DFT results

Within TM, In₃AlLa₄Se₈ in Cm (remark: doubtful: it includes the strain energy of another functional's geometry) is found to have an energy of mixing from LaInSe2 and LaAlSe2 in the Pmc21 structure of 2.718 meV/atom.